Calculated properties

compound & symmetry & functional & shortest center-to-vertex distance in the S coordination polyhedron [angstrom] \\
\hline
Ag4SnSiS6 & Cm & hybrid DFT (HSE06) & 2.087 \\